Computed values

Task: estimate the r2SCAN+D3(BJ) result for S2Se4Sn2Ta (Cm).
Answer: density of electronic states g(E) within roughly 0.2 eV on either side of the Fermi level 0.204 states/eV per atom, polycrystalline shear modulus in the Voigt-Reuss-Hill approximation 18.70 GPa, polycrystalline Young's modulus (Hill) 47.19 GPa and νH 0.262

Q: What does MGGAC give for CoIrRhV (Pmmm)?
A: The density of electronic states g(E) within roughly 0.2 eV on either side of the Fermi level is 0.512 states/eV per atom and the Fermi-surface average of vF is 4.564 10⁵ m/s.